Computed values

Zn₂(BO₃)(OH) (P2₁, #4) / r2SCAN meta-GGA / elastic stiffness C46: 24.9 GPa